We ran r2SCAN+rVV10 on the etch step (*Si)2(*SiF)SiF + ClF(g) → (*Si)(*SiF)SiF2 + *SiCl (ClF breaking the Si-Si back bond) on Si(100)-(2×1):F with one F per dimer atom (1.18 nm² surface cell) and found that its final-state length of the newly formed Si–F bond is 1.59 angstrom and its final-state length of the newly formed Si–Cl bond is 2.10 angstrom.
When the etch step (*O)Si(CH3)3 + SF4(g) → (*O)SiF(CH3)2 + CH3(SF3)(g) (SF4 replacing CH3) on trimethylsilylated α-cristobalite SiO₂(101) with 2.4 OSiMe3 and 2.4 OH per nm² (1.63 nm² surface cell) is calculated with r2SCAN+rVV10, the product-state length of the new Si-F bond is 1.60 angstrom.